Computed values

When CaSeO4 (space group I41/a) is calculated with r2SCAN with HSE06 band edges (remark: only lower bounds), the p type limit above valence band is 1.88 eV and the n type limit below conduction band is 1.18 eV.

When BaSrAg2Te2F2 (space group P4mm) is calculated with r2SCAN with HSE06 band edges, the p type limit above valence band is -0.68 eV and the n type limit below conduction band is 1.19 eV.

We ran r2SCAN with HSE06 band edges on PbTi2O6 (space group C2/m) (remark: only lower bounds) and found that its p type limit above valence band is 1.34 eV and its n type limit below conduction band is -0.43 eV.

We ran r2SCAN with HSE06 band edges on Ba2WO3F4 (space group Cc) (remark: only lower bounds) and found that its p type limit above valence band is 2.45 eV and its n type limit below conduction band is 0.02 eV.

When Sn3TeSe8 (space group R-3m) is calculated with r2SCAN+rVV10 with HSE06 band edges, the p type limit above valence band is -0.30 eV and the n type limit below conduction band is -0.85 eV.

We ran r2SCAN with HSE06 band edges on Na3AgO2 (space group Ibam) (remark: only lower bounds) and found that its p type limit above valence band is -1.06 eV and its n type limit below conduction band is 0.47 eV.

We ran r2SCAN with HSE06 band edges on α-AgSbS2 (space group C2/c) and found that its p type limit above valence band is 0.12 eV and its n type limit below conduction band is 0.60 eV.

When Y2OS2 (space group P2_1/c) is calculated with r2SCAN with HSE06 band edges, the p type limit above valence band is 0.18 eV and the n type limit below conduction band is -0.15 eV.

We ran r2SCAN with HSE06 band edges on chalcopyrite CdGeP2 and found that its p type limit above valence band is -0.08 eV and its n type limit below conduction band is 0.01 eV.

We ran r2SCAN with HSE06 band edges on PbB4O7 (space group Pmn2_1) and found that its p type limit above valence band is 0.67 eV and its n type limit below conduction band is 1.81 eV.

We ran r2SCAN+rVV10 with HSE06 band edges on BaTb2S4 (space group Pnma) and found that its p type limit above valence band is -0.17 eV and its n type limit below conduction band is -1.00 eV.

When Ba3SrZn2W2O12 (space group R3m) is calculated with r2SCAN with HSE06 band edges, the p type limit above valence band is 1.95 eV and the n type limit below conduction band is 0.63 eV.